DFT results

## W2Co3PtNi2 in Pmm2, on the lattice of Fe2Co3PtNi2
HSE06 hybrid DFT results
theoretical band gap: 0.00 eV

## Al6Co in R-3m, no. 166, AFM, alternating (11-20) planes
r2SCAN meta-GGA results
remark: doubtful: it includes the strain energy of another functional's geometry
energy relative to the ferromagnetically initialized state: 89.82 meV per Co atom